Relaxed structures from a DFT study of these cases:
- Mg on Ga's site with added H near the interface of Si3N4 on the polar faces of GaN
- Mg on Ga's site near the interface of Si3N4 on the polar faces of GaN

They can include metastable forms and reference structures, such as a clean host or a free molecule. Learned potentials proposed many of the starting structures, and made any amorphous part.

A periodic cell (Ga74H22MgN146Si50), relaxed in r2SCAN:
293
Lattice="11.4786 0 0 -0.4415 11.4701 0 -0.2932 -0.2245 23.9293" pbc="T T T"
H 7.229 10.32 0.017
N 10.156 1.237 0.439
N 0.03 6.634 0.543
N 9.181 4.41 0.682
N 1.683 0.436 0.83
N 6.986 1.975 0.784
N 3.834 2.719 0.837
N 0.759 3.572 0.833
N 6.127 4.987 0.76
N 2.163 8.863 0.826
N 10.534 9.641 0.775
N 4.297 11.096 0.78
N 3.053 5.782 0.856
N 8.301 7.36 0.917
N 5.255 8.084 0.881
N 7.41 10.413 1.005
Ga 8.73 2.509 1.238
Ga 0.404 1.685 1.347
Ga 10.131 7.846 1.34
Ga 9.227 10.978 1.306
Ga 6.519 0.286 1.436
Ga 5.686 3.179 1.404
Ga 10.947 4.88 1.415
Ga 4.747 6.267 1.408
Ga 1.782 7.035 1.361
Ga 0.837 10.188 1.379
Ga 3.367 0.907 1.452
Ga 2.58 4.093 1.46
Ga 7.841 5.566 1.452
Ga 6.991 8.617 1.537
Ga 3.912 9.344 1.489
N 0.358 1.753 3.321
N 8.785 2.523 3.252
N 10.964 4.841 3.333
N 1.69 7.099 3.344
N 10.102 7.855 3.301
N 9.212 10.949 3.289
N 6.519 0.213 3.386
N 3.466 0.957 3.4
N 5.648 3.27 3.363
N 2.567 4.013 3.402
N 7.869 5.559 3.371
N 4.809 6.325 3.378
N 6.992 8.616 3.44
N 3.905 9.373 3.408
N 0.81 10.132 3.353
Ga 1.675 0.458 3.984
Ga 10.088 1.265 3.952
Ga 7.006 2.008 3.951
Ga 3.895 2.743 4.024
Ga 0.801 3.52 3.991
Ga 9.206 4.283 3.974
Ga 6.097 5.039 4.015
Ga 3.02 5.817 3.98
Ga -0.054 6.611 4.009
Ga 8.346 7.345 4.003
Ga 5.223 8.09 4.05
Ga 2.116 8.87 4.018
Ga 10.528 9.652 3.966
Ga 7.433 10.432 3.964
Ga 4.335 11.167 4.051
N 10.089 1.27 5.911
N 7.004 1.998 5.924
N 0.809 3.522 5.947
N 9.212 4.296 5.925
N 3.019 5.816 5.945
N -0.065 6.593 5.949
N 8.335 7.354 5.938
N 10.509 9.669 5.932
N 7.413 10.418 5.915
N 1.681 0.468 5.953
N 3.898 2.751 5.974
N 6.111 5.041 5.956
N 5.223 8.103 5.985
N 2.125 8.885 5.964
N 4.335 11.171 5.997
Ga 9.161 10.961 6.452
Ga 6.549 0.222 6.59
Ga 3.438 0.975 6.623
Ga 0.38 1.744 6.612
Ga 8.757 2.521 6.574
Ga 5.669 3.254 6.588
Ga 2.576 4.035 6.597
Ga 10.98 4.802 6.584
Ga 7.879 5.569 6.56
Ga 4.781 6.308 6.597
Ga 1.708 7.096 6.593
Ga 10.094 7.881 6.607
Ga 7.002 8.626 6.563
Ga 3.89 9.379 6.607
Ga 0.807 10.162 6.635
H 10.146 10.705 8.336
N 8.751 2.533 8.528
N 5.67 3.238 8.54
N 11.002 4.769 8.538
N 7.864 5.564 8.497
N 4.793 6.297 8.545
N 1.72 7.098 8.537
N 10.094 7.817 8.517
N 7.019 8.627 8.511
N 3.918 9.363 8.547
N 9.19 11.044 8.453
N 6.589 0.191 8.556
N 3.464 0.978 8.579
N 0.402 1.731 8.591
N 2.587 4.03 8.556
N 0.847 10.17 8.577
Ga 9.204 4.327 9.127
Ga -0.057 6.577 9.126
Ga 8.353 7.339 9.122
Ga 5.25 8.087 9.14
Ga 10.092 1.325 9.206
Ga 6.998 1.989 9.187
Ga 3.904 2.76 9.217
Ga 0.85 3.517 9.24
Ga 6.126 5.019 9.156
Ga 3.017 5.814 9.2
Ga 2.152 8.882 9.212
Ga 7.459 10.373 9.192
Ga 4.337 11.149 9.17
Ga 1.722 0.431 9.288
Mg 10.71 9.436 9.545
N 8.362 7.386 11.048
N 10.071 1.251 11.135
N 9.205 4.35 11.053
N 6.147 4.993 11.107
N 3.01 5.815 11.147
N -0.06 6.659 11.061
N 5.26 8.057 11.078
N 7.469 10.4 11.149
N 4.298 11.101 11.107
N 7.002 1.967 11.154
N 3.906 2.771 11.173
N 0.836 3.538 11.237
N 2.145 8.853 11.186
N 1.738 0.439 11.284
N 10.574 9.763 11.542
Ga 6.499 0.157 11.71
Ga 8.78 2.573 11.703
Ga 10.968 4.881 11.653
Ga 7.875 5.63 11.721
Ga 4.803 6.26 11.707
Ga 7.014 8.592 11.714
Ga 3.939 9.289 11.749
Ga 5.678 3.227 11.779
Ga 1.679 7.067 11.82
Ga 10.092 7.9 11.815
Ga 3.513 0.976 11.855
Ga 0.365 1.72 11.855
Ga 2.609 4.064 11.926
Ga 9.157 11.01 11.925
Ga 0.944 10.123 12.085
H 3.842 1.138 13.448
H 0.201 1.528 13.391
N 6.115 -0.026 13.539
N 8.948 2.943 13.556
N 10.803 5.185 13.591
N 8.075 5.758 13.641
N 5.014 6.099 13.603
N 6.992 8.272 13.603
N 1.405 7.129 13.749
N 9.994 7.778 13.689
N 4.067 8.673 13.748
N 2.952 4.271 13.803
N 5.583 3.135 13.86
N 9.027 -0.006 13.952
H -0.011 4.509 13.999
N 1.605 9.819 13.993
H 6.553 3.379 14.093
Si 9.154 4.563 14.086
H 4.27 9.612 14.127
Si 8.395 7.394 14.177
Si 5.499 7.605 14.199
Si -0.206 6.812 14.292
Si 4.56 4.644 14.355
H 0.452 2.646 14.463
Si 2.396 8.328 14.495
H 9.327 10.965 14.497
Si 5.575 1.31 14.552
Si 6.959 11.168 14.627
Si 8.826 1.71 14.721
N 0.555 3.386 15.163
N 7.241 1.367 15.274
Si 2.179 3.896 15.272
Si 0.903 10.589 15.274
N 1.518 0.798 15.512
N 10.674 10.63 15.687
N 3.372 2.725 15.847
N 9.209 4.32 15.754
N 4.651 0.438 15.9
N 10.092 1.827 15.918
N 5.694 7.639 15.912
N 8.463 7.835 15.88
N 6.592 10.163 15.934
N -0.379 6.769 16.037
N 4.714 4.821 16.088
Si 10.616 3.449 16.182
N 2.808 8.029 16.183
Si -0.107 0.794 16.287
Si 3.021 1.165 16.282
H 9.045 5.107 16.366
N 1.957 5.242 16.405
Si 7.037 8.576 16.453
Si 9.809 7.569 16.911
Si 4.379 7.916 16.911
N 1.292 10.021 16.915
Si 5.271 10.854 16.921
Si 4.542 3.328 16.98
H 6.418 2.039 17.058
Si 3.455 5.382 17.206
Si 0.507 5.735 17.17
Si -0.363 10.187 17.31
N 4.252 9.566 17.54
N 11.076 4.194 17.624
Si 2.515 9.156 17.614
N 5.697 2.344 17.718
H 6.814 6.037 17.844
N 2.595 1.341 17.93
N 10.305 8.903 17.949
N -0.147 0.307 18.01
N 9.401 6.421 18.102
N 4.071 6.684 18.108
N 6.856 0.109 18.177
N 3.502 3.989 18.199
N 7.084 8.757 18.163
H 2.046 0.601 18.342
N 0.61 6.733 18.603
H 8.742 2.127 18.652
Si 7.928 5.981 18.804
Si 2.673 2.721 18.937
Si 7.372 10.35 18.887
N 9.639 2.193 19.128
Si 10.061 3.874 19.06
Si 5.916 1.264 19.153
N 8.355 4.414 19.342
N 2.112 8.838 19.347
Si 10.36 0.674 19.425
Si 10.57 6.499 19.385
N 8.979 10.66 19.51
Si 6.502 8.116 19.729
Si 10.111 9.286 19.652
Si 4.28 6.266 19.832
N 4.977 -0.075 19.955
N 1.298 3.018 19.965
Si 1.61 7.257 19.953
N 3.811 2.292 20.125
N 10.928 4.964 20.085
N 5.431 4.891 20.17
N 2.57 5.849 20.281
N 7.5 6.852 20.256
N 9.903 7.761 20.327
N 4.895 7.913 20.282
N 6.639 9.746 20.324
N 6.399 2.463 20.371
Si 7.115 4.026 20.44
N 2.142 0.311 20.511
Si 1.127 4.643 20.616
N -0.027 9.881 20.604
Si 1.718 10.056 20.589
Si 3.776 0.733 20.798
Si 4.896 3.358 20.757
Si 4.781 9.729 20.809
N 10.988 0.929 21.139
Si 1.129 1.59 21.056
H -0.387 10.694 21.12
Si 8.695 7.366 21.476
H 0.17 8.228 21.529
N 0.709 7.363 21.57
N 3.137 9.871 21.683
Si 7.26 10.09 21.921
N 8.361 0.282 22.146
N 7.362 4.297 22.176
N 0.776 4.826 22.325
N 8.207 8.743 22.325
N 4.515 3.633 22.414
N 9.547 6.022 22.366
N 5.529 10.143 22.411
H 7.559 0.823 22.492
N 4.076 0.936 22.474
Si 9.801 1.257 22.498
N 1.673 2.297 22.538
N 10.119 3.032 22.517
H 5.492 6.119 22.559
Si -0.161 6.234 22.652
Si 8.968 4.394 22.836
Si 5.784 4.722 22.94
Si 3.426 2.403 23.046
Si 0.379 3.35 23.042
Si 4.049 10.825 22.961
H 1.93 8.636 23.733
H 10.17 9.401 23.683
H 7.957 7.287 23.835
H 4.993 7.914 23.791

A periodic cell (Ga74H22MgN146Si50), relaxed in r2SCAN:
293
Lattice="11.4786 0 0 -0.4415 11.4701 0 -0.2932 -0.2245 23.9293" pbc="T T T"
H 7.207 10.321 0.014
N 10.153 1.236 0.437
N 0.029 6.636 0.538
N 9.176 4.409 0.676
N 1.679 0.438 0.838
N 6.979 1.971 0.785
N 3.832 2.717 0.835
N 0.756 3.571 0.832
N 6.125 4.987 0.758
N 2.161 8.865 0.828
N 10.535 9.641 0.77
N 4.296 11.096 0.782
N 3.053 5.786 0.851
N 8.299 7.362 0.917
N 5.255 8.085 0.884
N 7.405 10.412 1
Ga 8.724 2.508 1.236
Ga 10.128 7.849 1.342
Ga 9.223 10.972 1.299
Ga 6.519 0.282 1.447
Ga 0.395 1.684 1.351
Ga 5.683 3.179 1.403
Ga 10.941 4.884 1.403
Ga 4.746 6.269 1.407
Ga 1.78 7.037 1.359
Ga 0.833 10.188 1.384
Ga 3.365 0.906 1.452
Ga 2.581 4.095 1.451
Ga 7.839 5.568 1.45
Ga 6.99 8.621 1.545
Ga 3.91 9.344 1.492
N 8.775 2.523 3.247
N 0.343 1.755 3.328
N 10.953 4.85 3.318
N 1.689 7.1 3.342
N 10.099 7.862 3.301
N 9.21 10.938 3.276
N 6.52 0.206 3.397
N 3.464 0.955 3.404
N 5.64 3.27 3.363
N 2.569 4.014 3.392
N 7.864 5.56 3.368
N 4.808 6.326 3.376
N 6.992 8.62 3.447
N 3.902 9.373 3.41
N 0.808 10.133 3.358
Ga 10.061 1.245 3.947
Ga 1.67 0.46 3.978
Ga 6.997 2.007 3.951
Ga 3.89 2.741 4.024
Ga 0.794 3.538 3.958
Ga 9.2 4.281 3.969
Ga 6.094 5.039 4.014
Ga 3.019 5.817 3.976
Ga -0.06 6.617 4.003
Ga 8.343 7.346 4.005
Ga 2.115 8.871 4.021
Ga 10.524 9.659 3.982
Ga 7.446 10.432 3.993
Ga 5.224 8.091 4.053
Ga 4.333 11.164 4.057
N 10.041 1.242 5.895
N 6.983 1.998 5.921
N 0.8 3.559 5.908
N 9.204 4.291 5.92
N 3.018 5.812 5.942
N -0.069 6.597 5.941
N 8.333 7.355 5.938
N 10.53 9.667 5.943
N 7.438 10.419 5.937
N 1.66 0.491 5.963
N 3.886 2.744 5.98
N 6.105 5.038 5.955
N 5.223 8.101 5.987
N 2.126 8.887 5.969
N 4.325 11.168 6.005
Ga 0.313 1.791 6.474
Ga 6.556 0.215 6.585
Ga 3.424 0.971 6.624
Ga 8.735 2.514 6.568
Ga 5.657 3.254 6.59
Ga 2.567 4.032 6.587
Ga 10.965 4.817 6.577
Ga 7.875 5.571 6.558
Ga 4.779 6.307 6.596
Ga 1.703 7.092 6.581
Ga 10.095 7.884 6.607
Ga 7.004 8.633 6.572
Ga 3.892 9.372 6.614
Ga 0.815 10.173 6.637
Ga 9.198 10.93 6.606
N 0.195 1.875 8.454
N 8.705 2.544 8.52
N 5.645 3.246 8.543
N 10.989 4.788 8.532
N 7.862 5.572 8.495
N 4.786 6.287 8.544
N 1.718 7.061 8.527
N 10.099 7.845 8.515
N 7.006 8.631 8.516
N 9.17 10.97 8.526
N 6.565 0.206 8.55
H 0.759 1.039 8.557
N 3.491 0.968 8.598
N 2.576 4.005 8.553
N 3.92 9.344 8.559
N 0.92 10.154 8.591
Ga 9.195 4.323 9.12
Ga -0.076 6.608 9.129
Ga 8.357 7.358 9.111
Ga 5.261 8.072 9.143
Ga 9.965 1.238 9.179
Ga 6.971 1.996 9.185
Ga 3.899 2.76 9.24
Ga 0.833 3.555 9.236
Ga 6.128 5.021 9.155
Ga 3.019 5.79 9.196
Ga 2.162 8.797 9.222
Ga 7.471 10.402 9.175
Ga 4.403 11.117 9.173
Mg 10.548 9.69 9.321
Ga 2.104 0.1 9.541
N 9.204 4.344 11.047
N 8.362 7.384 11.037
N 10.07 1.247 11.117
N 6.152 4.989 11.107
N 3.014 5.796 11.143
N -0.052 6.639 11.059
N 5.259 8.045 11.082
N 4.288 11.094 11.122
N 6.999 1.963 11.155
N 3.91 2.756 11.196
N 0.837 3.521 11.222
N 2.154 8.833 11.195
N 7.451 10.397 11.156
N 1.78 0.404 11.374
N 10.58 9.769 11.463
Ga 10.964 4.874 11.648
Ga 6.506 0.152 11.72
Ga 8.783 2.568 11.696
Ga 7.884 5.633 11.714
Ga 4.807 6.251 11.708
Ga 7.017 8.59 11.706
Ga 0.352 1.71 11.832
Ga 5.69 3.229 11.786
Ga 1.681 7.043 11.82
Ga 10.106 7.919 11.754
Ga 3.944 9.272 11.762
Ga 3.557 0.982 11.944
Ga 2.609 4.053 11.931
Ga 9.155 10.995 11.896
Ga 0.912 10.055 12.115
H 0.223 1.515 13.37
N 6.115 -0.013 13.549
H 3.832 1.145 13.515
N 8.954 2.938 13.55
N 10.806 5.179 13.585
N 8.083 5.759 13.635
N 5.016 6.094 13.604
N 6.995 8.269 13.597
N 1.412 7.113 13.747
N 10.004 7.785 13.651
N 2.957 4.262 13.804
N 4.071 8.666 13.755
N 9.03 -0.008 13.949
N 5.592 3.134 13.871
H -0.007 4.508 13.998
N 1.599 9.795 14.001
H 6.561 3.386 14.101
Si 9.158 4.559 14.08
H 4.271 9.602 14.141
Si 8.408 7.4 14.158
Si 5.508 7.599 14.199
Si -0.208 6.814 14.275
Si 4.564 4.641 14.36
H 0.458 2.641 14.461
Si 2.401 8.309 14.5
H 9.33 10.96 14.488
Si 5.6 1.319 14.577
Si 6.966 11.166 14.628
Si 8.838 1.705 14.717
N 0.56 3.382 15.159
N 7.257 1.366 15.286
Si 2.182 3.892 15.274
Si 0.909 10.58 15.279
N 1.528 0.79 15.509
N 9.212 4.314 15.748
N 10.682 10.626 15.689
N 4.661 0.44 15.909
N 10.103 1.823 15.913
N 3.376 2.723 15.85
N 5.702 7.634 15.912
N 8.474 7.842 15.865
N 6.595 10.16 15.932
N -0.377 6.771 16.024
N 4.714 4.82 16.091
Si 10.62 3.446 16.178
N 2.813 8.021 16.186
Si -0.098 0.79 16.287
Si 3.028 1.162 16.285
H 9.047 5.103 16.36
N 1.959 5.24 16.403
Si 7.046 8.574 16.448
Si 9.813 7.569 16.903
Si 4.387 7.911 16.911
N 1.299 10.017 16.919
Si 5.277 10.849 16.924
Si 4.545 3.328 16.985
H 6.427 2.045 17.066
Si 3.454 5.381 17.207
Si 0.507 5.736 17.162
Si -0.357 10.185 17.312
N 4.257 9.561 17.538
N 11.079 4.194 17.619
Si 2.521 9.15 17.617
N 5.701 2.346 17.722
H 6.817 6.033 17.839
N 2.596 1.339 17.931
N 10.309 8.9 17.947
N -0.141 0.305 18.01
N 9.403 6.42 18.094
N 4.074 6.681 18.11
N 6.859 0.107 18.177
N 3.501 3.988 18.2
N 7.09 8.754 18.16
H 2.053 0.597 18.346
N 0.612 6.732 18.597
H 8.744 2.125 18.651
Si 7.931 5.978 18.798
Si 2.674 2.719 18.938
Si 7.376 10.347 18.886
N 9.643 2.191 19.123
Si 10.063 3.872 19.055
Si 5.918 1.261 19.155
N 8.356 4.412 19.337
N 2.115 8.834 19.348
Si 10.363 0.672 19.423
Si 10.571 6.498 19.378
N 8.982 10.658 19.508
Si 6.505 8.113 19.726
Si 10.113 9.282 19.65
Si 4.282 6.263 19.833
N 4.979 -0.078 19.954
N 1.299 3.015 19.964
Si 1.611 7.254 19.951
N 3.813 2.289 20.123
N 10.93 4.963 20.08
N 5.432 4.888 20.168
N 2.571 5.845 20.279
N 7.502 6.848 20.251
N 9.904 7.758 20.323
N 4.898 7.911 20.281
N 6.641 9.743 20.323
N 6.402 2.46 20.372
Si 7.116 4.025 20.437
N 2.143 0.308 20.511
Si 1.127 4.641 20.615
N -0.025 9.877 20.603
Si 1.721 10.052 20.59
Si 3.777 0.729 20.798
Si 4.897 3.355 20.757
Si 4.783 9.726 20.81
N 10.989 0.926 21.137
Si 1.13 1.587 21.055
H -0.385 10.692 21.117
Si 8.697 7.362 21.473
H 0.17 8.225 21.524
N 0.709 7.359 21.566
N 3.14 9.868 21.684
Si 7.263 10.086 21.92
N 8.363 0.279 22.142
N 7.361 4.296 22.173
N 0.775 4.823 22.323
N 8.209 8.738 22.321
N 4.514 3.632 22.413
N 9.548 6.019 22.361
N 5.531 10.141 22.409
H 7.56 0.819 22.488
N 4.077 0.934 22.473
Si 9.801 1.255 22.497
N 1.673 2.294 22.537
N 10.118 3.03 22.514
H 5.492 6.118 22.556
Si -0.162 6.233 22.65
Si 8.966 4.392 22.832
Si 5.783 4.721 22.939
Si 3.426 2.401 23.044
Si 0.377 3.347 23.04
Si 4.051 10.823 22.963
H 1.927 8.642 23.735
H 10.178 9.398 23.678
H 7.954 7.294 23.836
H 4.994 7.917 23.794

A periodic cell (Ga74H22MgN146Si50), relaxed in r2SCAN:
293
Lattice="11.4786 0 0 -0.4415 11.4701 0 -0.2932 -0.2245 23.9293" pbc="T T T"
H 7.233 10.32 0.02
N 10.156 1.239 0.443
N 0.03 6.636 0.547
N 9.181 4.412 0.686
N 1.683 0.439 0.832
N 6.987 1.978 0.788
N 3.834 2.722 0.84
N 0.759 3.575 0.837
N 6.128 4.99 0.764
N 2.163 8.864 0.826
N 10.535 9.643 0.778
N 4.297 11.099 0.782
N 3.054 5.785 0.859
N 8.302 7.362 0.922
N 5.257 8.086 0.884
N 7.411 10.415 1.009
Ga 8.731 2.511 1.243
Ga 10.132 7.848 1.345
Ga 9.228 10.98 1.31
Ga 6.52 0.287 1.438
Ga 0.403 1.687 1.351
Ga 5.687 3.182 1.407
Ga 10.947 4.883 1.42
Ga 4.748 6.27 1.411
Ga 1.782 7.038 1.364
Ga 0.838 10.191 1.379
Ga 3.367 0.91 1.452
Ga 2.58 4.096 1.463
Ga 7.842 5.569 1.458
Ga 6.992 8.62 1.542
Ga 3.912 9.345 1.489
N 0.358 1.756 3.325
N 8.787 2.524 3.259
N 10.964 4.844 3.339
N 1.69 7.1 3.347
N 10.103 7.859 3.307
N 9.214 10.951 3.293
N 6.52 0.215 3.389
N 3.468 0.961 3.4
N 5.65 3.274 3.366
N 2.568 4.015 3.405
N 7.871 5.562 3.377
N 4.81 6.327 3.381
N 6.994 8.618 3.446
N 3.906 9.374 3.407
N 0.813 10.135 3.353
Ga 1.678 0.462 3.983
Ga 10.09 1.264 3.957
Ga 7.007 2.01 3.954
Ga 3.897 2.747 4.026
Ga 0.802 3.523 3.995
Ga 9.207 4.283 3.981
Ga 6.099 5.043 4.019
Ga 3.021 5.819 3.983
Ga -0.053 6.615 4.014
Ga 8.347 7.349 4.011
Ga 2.118 8.872 4.019
Ga 10.532 9.657 3.969
Ga 7.434 10.435 3.972
Ga 5.224 8.093 4.053
Ga 4.334 11.169 4.05
N 1.686 0.475 5.948
N 10.095 1.271 5.921
N 7.005 2.001 5.927
N 9.212 4.293 5.934
N 3.02 5.819 5.948
N 8.339 7.361 5.949
N 10.52 9.676 5.934
N 7.42 10.426 5.921
N 3.903 2.758 5.976
N 0.809 3.526 5.952
N 6.115 5.047 5.96
N -0.066 6.598 5.957
N 5.224 8.106 5.987
N 2.128 8.886 5.962
N 4.332 11.172 5.993
Ga 9.179 10.97 6.465
Ga 6.543 0.224 6.589
Ga 3.441 0.982 6.621
Ga 0.387 1.745 6.613
Ga 8.758 2.514 6.58
Ga 5.672 3.26 6.591
Ga 2.577 4.038 6.6
Ga 10.98 4.805 6.59
Ga 7.883 5.572 6.566
Ga 4.782 6.311 6.6
Ga 1.71 7.102 6.596
Ga 10.102 7.891 6.609
Ga 7 8.634 6.571
Ga 3.891 9.381 6.611
Ga 0.817 10.171 6.639
H 9.409 9.938 8.345
N 8.777 2.466 8.537
N 5.68 3.251 8.542
N 10.997 4.789 8.543
N 7.884 5.563 8.505
N 4.789 6.292 8.548
N 1.719 7.101 8.54
N 10.099 7.907 8.535
N 7.006 8.628 8.52
N 3.93 9.361 8.55
N 9.1 10.91 8.467
N 6.523 0.216 8.554
N 3.465 1.003 8.575
N 0.398 1.721 8.59
N 2.58 4.028 8.559
N 0.931 10.189 8.565
Ga 9.211 4.295 9.127
Ga -0.067 6.614 9.13
Ga 8.36 7.356 9.129
Ga 5.247 8.078 9.145
Ga 10.121 1.221 9.202
Ga 6.994 1.988 9.191
Ga 3.91 2.773 9.22
Ga 0.838 3.519 9.241
Ga 6.134 5.028 9.16
Ga 3.009 5.812 9.203
Ga 2.173 8.878 9.216
Ga 7.35 10.403 9.21
Ga 4.304 11.156 9.177
Ga 1.743 0.448 9.285
Mg 10.786 9.592 9.53
N 10.066 1.225 11.127
N 9.203 4.339 11.051
N 6.147 4.995 11.11
N 3.004 5.813 11.15
N -0.064 6.658 11.062
N 8.358 7.387 11.051
N 5.252 8.053 11.083
N 4.283 11.102 11.115
N 6.997 1.965 11.158
N 3.905 2.774 11.176
N 0.829 3.533 11.237
N 2.143 8.851 11.191
N 7.439 10.4 11.166
N 1.735 0.441 11.283
N 10.576 9.773 11.541
Ga 10.964 4.881 11.65
Ga 6.481 0.161 11.726
Ga 8.782 2.561 11.695
Ga 7.878 5.628 11.719
Ga 4.798 6.257 11.711
Ga 7.005 8.587 11.718
Ga 5.678 3.23 11.782
Ga 1.674 7.067 11.821
Ga 10.094 7.913 11.798
Ga 3.934 9.288 11.756
Ga 3.504 0.981 11.865
Ga 0.358 1.713 11.853
Ga 2.604 4.062 11.928
Ga 9.139 10.997 11.933
Ga 0.946 10.125 12.095
H 0.186 1.526 13.389
H 3.814 1.141 13.454
N 8.953 2.936 13.55
N 6.103 -0.018 13.553
N 10.802 5.184 13.588
N 8.075 5.754 13.638
N 5.01 6.098 13.607
N 6.988 8.268 13.606
N 9.991 7.78 13.679
N 2.949 4.269 13.805
N 1.402 7.129 13.751
N 4.065 8.673 13.753
N 5.581 3.136 13.867
N 9.02 -0.009 13.955
H -0.01 4.511 13.996
N 1.604 9.819 13.998
H 6.551 3.383 14.099
Si 9.155 4.558 14.081
H 4.268 9.611 14.134
Si 8.394 7.392 14.173
Si 5.496 7.603 14.204
Si -0.211 6.815 14.288
Si 4.556 4.644 14.36
H 0.449 2.645 14.465
Si 2.394 8.327 14.499
H 9.32 10.961 14.5
Si 5.578 1.319 14.569
Si 6.953 11.171 14.633
Si 8.828 1.71 14.722
N 0.553 3.386 15.164
N 7.243 1.371 15.282
Si 2.176 3.896 15.274
Si 0.902 10.59 15.278
N 1.517 0.799 15.516
N 9.206 4.316 15.749
N 10.673 10.631 15.69
N 4.65 0.443 15.91
N 10.092 1.826 15.919
N 3.37 2.727 15.852
N 5.691 7.639 15.916
N 8.461 7.836 15.878
N 6.587 10.164 15.937
N -0.383 6.771 16.035
N 4.71 4.823 16.092
Si 10.614 3.449 16.183
N 2.805 8.029 16.187
Si -0.107 0.794 16.29
Si 3.019 1.167 16.288
H 9.036 5.104 16.359
N 1.954 5.243 16.407
Si 7.036 8.576 16.454
Si 9.806 7.57 16.911
Si 4.377 7.917 16.914
N 1.29 10.023 16.919
Si 5.268 10.854 16.927
Si 4.54 3.331 16.985
H 6.419 2.046 17.065
Si 3.45 5.384 17.209
Si 0.503 5.737 17.17
Si -0.365 10.188 17.313
N 4.249 9.566 17.544
N 11.072 4.196 17.624
Si 2.513 9.157 17.618
N 5.696 2.349 17.724
H 6.811 6.037 17.847
N 2.59 1.345 17.935
N -0.148 0.307 18.013
N 10.302 8.904 17.951
N 9.399 6.423 18.103
N 4.068 6.686 18.112
N 6.855 0.111 18.18
N 3.499 3.992 18.203
N 7.083 8.758 18.165
H 2.04 0.606 18.346
N 0.608 6.734 18.604
H 8.741 2.128 18.654
Si 7.926 5.982 18.805
Si 2.67 2.724 18.941
Si 7.371 10.351 18.889
N 9.637 2.195 19.13
Si 10.059 3.875 19.061
Si 5.915 1.266 19.157
N 8.353 4.415 19.344
Si 10.359 0.676 19.428
Si 10.567 6.501 19.386
N 2.109 8.839 19.35
N 8.978 10.661 19.513
Si 6.501 8.117 19.73
Si 10.11 9.287 19.654
Si 4.278 6.267 19.835
N 4.975 -0.072 19.957
N 1.295 3.02 19.969
Si 1.607 7.259 19.955
N 3.809 2.295 20.128
N 10.925 4.965 20.087
N 5.429 4.893 20.173
N 2.567 5.85 20.284
N 7.498 6.853 20.258
N 9.901 7.762 20.329
N 4.894 7.915 20.284
N 6.637 9.747 20.326
N 6.398 2.464 20.376
Si 7.114 4.027 20.444
N 2.14 0.313 20.515
Si 1.124 4.646 20.619
N -0.029 9.882 20.607
Si 1.717 10.057 20.593
Si 3.774 0.735 20.801
Si 4.894 3.361 20.761
Si 4.779 9.731 20.812
N 10.986 0.931 21.142
Si 1.128 1.592 21.059
H -0.389 10.697 21.121
Si 8.694 7.368 21.479
H 0.167 8.23 21.53
N 0.707 7.365 21.573
N 3.136 9.872 21.686
Si 7.259 10.092 21.923
N 8.361 0.284 22.149
N 7.362 4.298 22.18
N 0.774 4.829 22.328
N 8.205 8.745 22.327
N 4.514 3.636 22.418
N 9.546 6.024 22.369
N 5.528 10.146 22.412
H 7.559 0.825 22.494
N 4.075 0.939 22.477
Si 9.8 1.259 22.501
N 1.672 2.3 22.541
N 10.118 3.034 22.521
H 5.494 6.122 22.562
Si -0.163 6.237 22.656
Si 8.967 4.396 22.84
Si 5.784 4.724 22.944
Si 3.425 2.406 23.048
Si 0.378 3.352 23.045
Si 4.048 10.828 22.963
H 1.93 8.636 23.733
H 10.168 9.402 23.686
H 7.958 7.289 23.84
H 4.996 7.914 23.793
